Simulation summary

amorphous SiO$_{2}$ surface with an OH density of 4.1 nm⁻², reaction O-[C3H9Si]* + Hf(MeCp)2Me(OMe) → O-Hf(MeCp)2(OMe)* + [C3H9Si]Me (Hf(MeCp)2Me(OMe) = methoxo(methyl)bis(methylcyclopentadienyl)hafnium) at a full inhibitor layer of (dimethylamino)trimethylsilane (bound by SiMe3(NMe2) + H* → SiC3H9* + C2H7N; 2.8 per nm²), 1.45 nm² surface unit cell, gas-phase pressure of 10 Pa by transition-state theory on rev-vdW-DF2//r2SCAN+rVV10 (remark: not checked against measurements; from a constrained structure, not a true saddle; one patch of a glass that a learned potential made; the slab has a lower form; with estimated vibrations) -> log10 of the rate constant from the adsorbed state in s⁻¹ at 250 °C -25.7